Simulation summary

| Formula | Symmetry | Case | Functional | Sb IS vs. InSb [mm/s] | Signed quadrupole coupling constant (QCC) of Sb [mm/s] | Main component Vzz of the EFG tensor at Sb [×10²¹ V/m²] | EFG asymmetry parameter η at the Sb site |
|---|---|---|---|---|---|---|---|
| Ba4AlSb4 | P4_2/nmc | 121Sb Mössbauer effect | r²SCAN+rVV10 | 0.72 | -6.45 | 14.7 | 0.41 |
| Hf2Ni2InSb | I-42d | 121Sb Mössbauer effect | r2SCAN meta-GGA | 2.87 | -1.08 | 2.46 | 0.00 |
| DyScSb | P4/nmm | 121Sb Mössbauer effect | r²SCAN+rVV10 | 2.05 | -1.27 | 2.89 | 0.00 |
| Ra2Ca2Sb2O | I4/mmm | 121Sb Mössbauer effect | r²SCAN+rVV10 | 1.49 | -1.45 | 3.30 | 0.00 |
| FrEuSb | P4/nmm | 121Sb Mössbauer effect | r²SCAN+rVV10 | 1.17 | -2.20 | 5.02 | 0.00 |
| Y3SbS | Pnma | 121Sb Mössbauer effect | r²SCAN+rVV10 | 1.77 | 4.95 | -11.3 | 0.74 |
| Pd6AgSb | P4/mmm | 121Sb Mössbauer effect | r2SCAN meta-GGA | 0.72 | -0.26 | 0.59 | 0.00 |
| LaPd4CuSb2 | R-3m | 121Sb Mössbauer effect | r2SCAN meta-GGA | 1.77 | 1.23 | -2.80 | 0.00 |
| K3InSb2 | Ibam | 121Sb Mössbauer effect | r²SCAN+rVV10 | 0.46 | 11.12 | -25.4 | 0.14 |
| Ti5GaSb3 | P63/mcm | 121Sb Mössbauer spectrum | r2SCAN meta-GGA | 1.88 | 3.50 | -7.99 | 0.62 |
| Pt2SbS6 | C2/m | 121Sb Mössbauer effect | r²SCAN+rVV10 | -3.97 | -3.53 | 8.04 | 0.19 |
| FrPd2Sb | Pmmn | 121Sb Mössbauer spectrum | r²SCAN+rVV10 | 1.72 | 2.02 | -4.60 | 0.91 |